GaIn2As3 in Imm2 was studied in DFT (PBE), where its mass per unit volume equals 5.261 g/cm³, its average nearest-neighbour interatomic distance equals 2.556 Å, its a-axis lattice constant equals 4.269 Å, its unit-cell edge length b equals 12.81 Å, its length of lattice vector c equals 6.050 Å and its avg. NN distance at the As site (4 neighbors) equals 2.618 Å.
Within DFT (PBE), SnCd2Ag4Ca in R-3m is found to have a mass per unit volume of 7.773 g/cm³, an average nearest-neighbour interatomic distance of 2.946 Å, an a-axis lattice constant of 4.881 Å, a length of lattice vector c of 25.32 Å and an avg. NN distance at the Ca site (8 neighbors) of 3.124 Å.
Within DFT (PBEsol), NbScSr2O6 in I4/mmm is found to have a mass per unit volume of 5.180 g/cm³, an average nearest-neighbour interatomic distance of 2.143 Å, an a-axis lattice constant of 5.701 Å and a length of lattice vector c of 16.14 Å.
Within DFT-LDA, In in I4/mmm is found to have a mass per unit volume of 7.747 g/cm³ and an average nearest-neighbour interatomic distance of 3.238 Å. As measured, In (I4/mmm) has a density of 7.3 g/cm³ (face-centred tetragonal, 293.2 K).
Within DFT (PBEsol), alpha-Si3N4 is found to have a mass per unit volume of 3.160 g/cm³, an average nearest-neighbour interatomic distance of 1.732 Å, an a-axis lattice constant of 7.774 Å, a length of lattice vector c of 5.635 Å and an avg. NN distance at the Si site (4 neighbors) of 1.740 Å. In experiments on it, the density is 3.2 g/cm³ (α, 300 K) and a = 7.752, c = 5.62 Å (α, wool, X-ray diffraction).
Within DFT (PBEsol), PtSi in Pm-3m is found to have a mass per unit volume of 13.12 g/cm³, an average nearest-neighbour interatomic distance of 2.638 Å, an a-axis lattice constant of 3.046 Å and an avg. NN distance at the Pt site (8 neighbors) of 2.638 Å. In experiments on PtSi (MnP type, Pnma), the density is 12.4 g/cm³.
Within rev-vdW-DF2, Pb5CdS6 in Cmm2 is found to have a mass per unit volume of 7.079 g/cm³, an average nearest-neighbour interatomic distance of 2.802 Å, an a-axis lattice constant of 7.288 Å, a unit-cell edge length b of 21.63 Å, a length of lattice vector c of 3.990 Å and an avg. NN distance at the Pb site (4 neighbors) of 2.961 Å.
Within DFT-LDA, Sn8AuPd in C222 is found to have a mass per unit volume of 8.847 g/cm³, an average nearest-neighbour interatomic distance of 2.770 Å, an a-axis lattice constant of 6.399 Å, a unit-cell edge length b of 11.43 Å, a length of lattice vector c of 6.433 Å and an avg. NN distance at the Pd site (8 neighbors) of 2.764 Å.
SnPbRb2Br6 in P4/mmm was studied in DFT (PBE), where its mass per unit volume equals 3.873 g/cm³, its average nearest-neighbour interatomic distance equals 3.193 Å, its a-axis lattice constant equals 5.939 Å, its length of lattice vector c equals 11.87 Å and its avg. NN distance at the Br site (2 neighbors) equals 2.969 Å.
Within DFT (PBEsol), HfMoB4 in Pmmm is found to have a mass per unit volume of 9.574 g/cm³, an average nearest-neighbour interatomic distance of 1.980 Å, an a-axis lattice constant of 3.076 Å, a unit-cell edge length b of 3.380 Å, a length of lattice vector c of 5.299 Å and an avg. NN distance at the Hf site (12 neighbors) of 2.459 Å.
Within DFT (PBEsol), NbPO5 in P4/nmm (started as P4/nmm) is found to have a mass per unit volume of 3.998 g/cm³, an average nearest-neighbour interatomic distance of 1.604 Å, an a-axis lattice constant of 6.451 Å, a length of lattice vector c of 4.069 Å and a shortest distance between niobium and a neighbouring atom of 1.772 Å.
Within DFT (PBEsol), ZnNa3Cl5 in I4/mcm is found to have a mass per unit volume of 2.558 g/cm³, an average nearest-neighbour interatomic distance of 2.532 Å, an a-axis lattice constant of 7.631 Å, a length of lattice vector c of 13.90 Å and a Na-site bond distance averaged over the first neighbor shell of 3.109 Å.
Within rVV10, WMo3Se8 in P-6m2 is found to have a mass per unit volume of 7.153 g/cm³, an average nearest-neighbour interatomic distance of 2.570 Å, an a-axis lattice constant of 3.355 Å, a length of lattice vector c of 26.28 Å and an avg. NN distance at the Se site (3 neighbors) of 2.570 Å.
Within DFT-LDA, Cu7Ag2NiIn2 in Pmm2 is found to have a mass per unit volume of 9.967 g/cm³, an average nearest-neighbour interatomic distance of 2.570 Å, an a-axis lattice constant of 3.684 Å, a unit-cell edge length b of 3.828 Å, a length of lattice vector c of 11.21 Å and an avg. NN distance at the In site (12 neighbors) of 2.669 Å.
Within rVV10, rock-salt CdTe is found to have a mass per unit volume of 6.816 g/cm³, an average nearest-neighbour interatomic distance of 3.081 Å, an a-axis lattice constant of 6.161 Å and an avg. NN distance at the Cd site (3 neighbors) of 3.081 Å. Experimentally, CdTe (cubic, F-43m) has a density of 5.85 g/cm³.
TiHfBa3O7 in I4mm was studied in r2SCAN meta-GGA, where its mass per unit volume equals 6.906 g/cm³, its average nearest-neighbour interatomic distance equals 2.203 Å, its a-axis lattice constant equals 4.096 Å, its length of lattice vector c equals 21.50 Å and its Ba-site bond distance averaged over the first neighbor shell equals 2.862 Å.
AlNiLa in P-62m was studied in DFT (PBE), where its mass per unit volume equals 6.127 g/cm³, its average nearest-neighbour interatomic distance equals 2.787 Å, its a-axis lattice constant equals 7.136 Å, its length of lattice vector c equals 4.141 Å and its avg. NN distance at the Al site (12 neighbors) equals 3.027 Å.
ZrBrCl in P4/nmm was studied in DFT (PBE), where its mass per unit volume equals 4.946 g/cm³, its average nearest-neighbour interatomic distance equals 2.794 Å, its a-axis lattice constant equals 4.641 Å, its length of lattice vector c equals 6.441 Å and its avg. NN distance at the Zr site (8 neighbors) equals 2.828 Å.
Within r²SCAN+D3(BJ), WNbSe2Te2 in P3m1 is found to have a mass per unit volume of 8.035 g/cm³, an average nearest-neighbour interatomic distance of 2.631 Å, an a-axis lattice constant of 3.489 Å, a length of lattice vector c of 13.53 Å and an avg. NN distance at the Nb site (6 neighbors) of 2.681 Å.
Within DFT (PBEsol), bcc Fe in Im-3m (+0.75% uniaxial strain along [110]) is found to have a mass per unit volume of 8.398 g/cm³, an average nearest-neighbour interatomic distance of 2.423 Å, a shortest center-to-vertex distance in the Fe coordination polyhedron of 2.423 Å, a largest Fe–ligand distance in the first coordination shell of 2.436 Å and a ⟨ε⊥⟩ of -0.211 %. In experiments on unstrained Fe (Im-3m), the density is 7.86 g/cm³ (pure).
Within DFT (PBE), ordered Sc0.5Ga0.5N in P3m1 is found to have a mass per unit volume of 4.479 g/cm³, an average nearest-neighbour interatomic distance of 2.007 Å, an a-axis lattice constant of 3.391 Å, a length of lattice vector c of 5.313 Å and an avg. NN distance at the Ga site (4 neighbors) of 2.020 Å.
RhRu in P2/m was studied in DFT (PBE), where its mass per unit volume equals 12.15 g/cm³, its average nearest-neighbour interatomic distance equals 2.679 Å, its a-axis lattice constant equals 4.689 Å, its unit-cell edge length b equals 2.695 Å, its length of lattice vector c equals 6.620 Å and its lattice angle β of the conventional cell equals 90.11 °.
Within r2SCAN meta-GGA, TiSnO3 in Amm2 is found to have a mass per unit volume of 5.614 g/cm³, an average nearest-neighbour interatomic distance of 1.923 Å, an a-axis lattice constant of 3.836 Å, a unit-cell edge length b of 5.648 Å and a length of lattice vector c of 5.859 Å.
Within DFT (PBEsol), Bi2Au3 in P-3m1 is found to have a mass per unit volume of 14.19 g/cm³, an average nearest-neighbour interatomic distance of 2.852 Å, an a-axis lattice constant of 4.597 Å, a length of lattice vector c of 6.450 Å and an avg. NN distance at the Bi site (11 neighbors) of 3.240 Å.